Calculated properties

DFT-PBE predicts that the (11-20) trigonal GeSi3C3Sn surface (#156) (d_slab = 5.1 Å) has a ⟨dNN⟩ of 1.919 Å, a film thickness measured between the outermost atomic centers of 4.803 Å and a shortest interatomic contact of 1.598 Å. DFT-PBEsol predicts that the (10-10) rhombohedral Ti2CN surface (#166) (d_slab = 5.2 Å) has a ⟨dNN⟩ of 1.944 Å, a film thickness measured between the outermost atomic centers of 4.179 Å and a shortest interatomic contact of 1.915 Å. DFT-r2SCAN gives the (110) surface of IrO2 (Pa-3) (8.6 Å film) a ⟨dNN⟩ of 1.945 Å, a film thickness measured between the outermost atomic centers of 8.255 Å and a shortest interatomic contact of 1.897 Å. DFT-PBE predicts that the (001) surface of Ba2HfO4 (I4/mmm) (20.4 Å film) has a ⟨dNN⟩ of 2.272 Å, a film thickness measured between the outermost atomic centers of 17.68 Å and a shortest interatomic contact of 2.065 Å. DFT (LDA) predicts that the (11-20) ilmenite-type LiAsO3 surface (d_slab = 7.2 Å) has a ⟨dNN⟩ of 1.807 Å, a film thickness measured between the outermost atomic centers of 7.300 Å and a shortest interatomic contact of 1.662 Å. DFT-PBEsol predicts that the (001) monoclinic Ga2Al2SiO8 surface (#12) (d_slab = 14.9 Å) has a ⟨dNN⟩ of 1.800 Å, a film thickness measured between the outermost atomic centers of 14.31 Å and a shortest interatomic contact of 1.741 Å. DFT-PBEsol predicts that the (010) orthorhombic ZrTa surface (#65) (d_slab = 7.2 Å) has a ⟨dNN⟩ of 2.844 Å, a film thickness measured between the outermost atomic centers of 4.980 Å and a shortest interatomic contact of 2.707 Å. DFT-PBE predicts that the (110) tetragonal Fe2CoPd surface (#123) (d_slab = 5.8 Å) has a ⟨dNN⟩ of 2.464 Å, a film thickness measured between the outermost atomic centers of 3.944 Å and a shortest interatomic contact of 2.370 Å.